Calculated properties

| Compound | Space group | Functional | Electron effective mass mn* (density of states) [m_e] | Effective conduction band density of states (300 K) [per cm³] | Spacing of the two lowest CBs [eV] | mh [m_e] | Density of states effective mass of holes [m_e] | Effective density of states for holes at T = 300 K [per cm³] |
|---|---|---|---|---|---|---|---|---|
| orthorhombic KBe2B3O7 | Pmn21, orthorhombic | r2SCAN meta-GGA | 0.66 | 1.3e+19 | 0.10 | 29 | 25 | 3.1e+21 |